DFT results

formula; symmetry; system; theory; remark; result; experimental value
1T-vanadium disulfide; -; point defect Ga_V, site fraction 1/9; HSE06+D3(BJ); doubtful: the cell isn't fully relaxed; "density of states within about 0.4 eV of the Fermi level 0.251 states/eV per atom; spin polarisation near the Fermi level 83.84 %; net spin moment of the cell 7.012 μB; largest spin moment on one atom 1.379 μB"; -
stannite-type Cu₂ZnSiTe₄; -; point defect Ta_Cu, site fraction 1/10; WC; doubtful: the moment doesn't fit the electron count, so bands are partly filled on this k-mesh; "net spin moment of the cell 0.957 μB; largest spin moment on one atom 0.449 μB"; -
InGa3Se3S; R3m; neutral Ga-on-Se antisite (site 1 of 3), 32-atom cell, from the pure elements; rVV10; -; formation energy 2.54 eV; -
TaMo₃; C2/m; (100) facet, 7.9 Å thick film; vdW-DF3-opt2; -; calculated band gap 0.00 eV; -
HfTeSCl₂; Cm; -; rev-vdW-DF2; -; "median energy of the optical transitions 3.773 eV; energy of mixing from HfS2Cl2 and HfTe2Cl2 in the C2/m structure 1.786 meV/atom"; -
tantalum pentoxide (Ta₂O₅); Cmmm; point defect V_O⁰ (site 2 of 3), Ta-rich environment, 28 atoms per supercell; PET-OMAD-S (machine-learned potential); -; formation energy 2.11 eV; -
AuCu₅Ga₂; I4/mmm; -; DFT-PBEsol; -; density of states within about 0.4 eV of the Fermi level 0.302 states/eV per atom; -
Sr2AlBiO6; I4/m; neutral Sr vacancy, 30-atom cell, from the pure elements; DFT-r2SCAN; -; formation energy 9.93 eV; -
Ir₂Ni₃Pt₉Ag₂; I4/mmm; -; PET-OMat-S (machine-learned potential); -; volume 14.9 Å³/atom; -
In₆As₅Sb; C2; point defect In_As⁰ (site 4 of 5), periodic cell with 36 atoms; HISS; doubtful: the moment doesn't fit the electron count, so bands are partly filled on this k-mesh; "calculated gap between filled and empty levels 0.000 eV; net spin moment of the cell 1 μB; largest spin moment on one atom 0.137 μB"; -
Sn7Ge2Si7; P2; Ga substituting for Sn (site 4 of 5), 1 in 14; r2SCAN+SOC; doubtful: it includes the strain energy of another functional's geometry; substitution energy -0.03 eV; -
Ca2Zn4AlGe3; P-4m2; neutral Ge vacancy (4-fold site), 40-atom cell, from the pure elements; PET-MAD-S 1.6 (machine-learned potential); -; formation energy 1.15 eV; -
InAl3P4; R3m; Ti substituting for In, 1 in 4; DFT-r2SCAN; -; substitution energy -0.30 eV; -
TaWMo; I4mm; (100) facet, 12.7 Å thick film; DFT-r2SCAN; -; surface energy 3.90 J/m2; -
NaCuCdS₂; P3m1; point defect Al_Cd, site fraction 1/9; r2SCAN+SOC; doubtful; substitution energy 0.24 eV; -
Li₆Ba₄TaNbN₈; C2; -; DFT (LDA); -; hole mass (harmonic mean over directions) 1.706 m_e; -
W2Ru5Ir; I4/mmm; neutral Ru vacancy (next to 8 Ru and 4 W), 32-atom cell, from the pure elements; PET-MAD-S 1.6 (machine-learned potential); -; formation energy 2.50 eV; -
SrCaPtAl; R3m; (112̄0) facet, 6.5 Å thick film; TM; -; work function 3.01 eV; -
Y₃Pt₂PdIn₂Sn; Amm2; (010) facet, 19.9 Å thick film; PET-OMat-S (machine-learned potential); -; surface energy 1.26 J/m2; -
HBiSe2O6; -; neutral O vacancy (site 4 of 6) in a sheet, 30-atom cell; DFT-r2SCAN; doubtful; electron affinity 2.43 eV; -
barium bromide (BaBr₂); P31m; point defect V_Br⁰ (11-fold site), periodic cell with 27 atoms; vdW-DF-C09; -; "calculated widest gap near the Fermi level 3.799 eV; calculated gap between filled and empty levels 0.000 eV"; -
YFe2GeP; I4mm; -; SevenNet-0 (machine-learned potential); -; bulk modulus 116 GPa; -
Mg₆La₂Ge₃; P6̄2m; -; PET-OMAD-S (machine-learned potential); without LO-TO splitting; highest zone-center phonon 295 cm-1; -
copper molybdate (CuMoO₄); Cmcm; -; DFT-HSE06; doubtful: it includes the strain energy of another functional's geometry; formation energy -1.49 eV/atom; CuMoO4 (P-1): formation enthalpy = -226.6 kcal/mol, or -1.638 eV/atom
Ta₅W₄Ru; P4/mmm; -; r2SCAN+SOC; doubtful: it includes the strain energy of another functional's geometry; formation energy -0.19 eV/atom; -
Co₂MoSi₃; R3m; -; vdW-DF3-opt2; doubtful: the gap is so narrow that the bands may be inverted; hole mass (harmonic mean over directions) 0.924 m_e; -
InSbTe2; P21/m; -; r2SCAN+rVV10; without LO-TO splitting; highest zone-center phonon 144 cm-1; -
Zn₂Ge₂P₃As; C2; -; SevenNet-l3i5+D3(BJ) (machine-learned potential); -; bulk modulus 76 GPa; -
TaIrSi; Pnma; (001) facet, 3.6 Å thick film; HSE12s; -; calculated band gap 0.00 eV; -
In₂Al₅P₄Sb₃; Cm; point defect Sn_In (next to 4 P), 10% Sn-doped; r2SCAN+D3(BJ)-ATM; -; "net spin moment of the cell 1 μB; largest spin moment on one atom 0.164 μB"; -
V₇W₂Mo₂; C2/m; -; r2SCAN+rVV10; -; density of states within about 0.4 eV of the Fermi level 1.079 states/eV per atom; -
WRh8; I4/mmm; -; DFT-PBEsol; -; density of states within about 0.4 eV of the Fermi level 1.012 states/eV per atom; -